{"compound": "O vacancy near the interface of amorphous Al2O3 on one-layer MoS2", "system": "at a depth of 2.1 Å in amorphous Al2O3 from interface 1, 3-fold coordinated by Al", "method": "HSE06+D3(BJ)", "remark": "one site in one model; one charge is only metastable; a nearby site is lower; a lower state of another sort isn't counted; includes a wider rearrangement of the stack; not converged with the cell's size; an unsure charge correction; a lower structure may be missing; this method missed its lab check", "transition level above valence band of monolayer MoS2 (+2/+1) [eV]": 3.06, "transition level below conduction band of monolayer MoS2 (+2/+1) [eV]": -0.94, "transition level above valence band of amorphous Al2O3 (+2/+1) [eV]": 3.69, "transition level below conduction band of amorphous Al2O3 (+2/+1) [eV]": 1.75, "transition level above valence band of monolayer MoS2 (+2/0) [eV]": 2.36, "transition level below conduction band of monolayer MoS2 (+2/0) [eV]": -0.24}